Heusler TiFe<sub>2</sub>Sn (#225)
functional: PBE
average DOS within approximately ±0.4 eV of the Fermi level: 0.361 states/eV per atom

δ-molybdenum mononitride (#186), point defect C<sub>N</sub> (site 2 of 2), 1 in 16
functional: PBE
average DOS within approximately ±0.4 eV of the Fermi level: 0.435 states/eV per atom

MoNbTaSi6 (P2)
functional: PBE
average DOS within approximately ±0.4 eV of the Fermi level: 0.318 states/eV per atom

Al<sub>2</sub>Cu (#164), point defect Ag<sub>Cu</sub>, 1 in 9
functional: TPSS
remark: doubtful
average DOS within approximately ±0.4 eV of the Fermi level: 0.259 states/eV per atom

WTaSe<sub>4</sub> (#187), point defect Se<sub>Ta</sub><sup>×</sup>, 24-atom cell
functional: rev-vdW-DF2
average DOS within approximately ±0.4 eV of the Fermi level: 0.223 states/eV per atom

Ag<sub>6</sub>SbAsO<sub>8</sub> (#195)
functional: r2SCAN
average DOS within approximately ±0.4 eV of the Fermi level: 0.331 states/eV per atom
alloy formation enthalpy from the P-43n parent compounds Ag<sub>3</sub>AsO<sub>4</sub> and Ag<sub>3</sub>SbO<sub>4</sub>: 4.524 meV/atom

Ta6NbRu5Cu2 (Pm)
functional: PBEsol
average DOS within approximately ±0.4 eV of the Fermi level: 0.642 states/eV per atom

HfZr<sub>4</sub>N<sub>5</sub> (#12), point defect Va<sub>Zr</sub><sup>×</sup> (site 1 of 2), 30-atom cell
functional: vdW-DF-cx
average DOS within approximately ±0.4 eV of the Fermi level: 0.259 states/eV per atom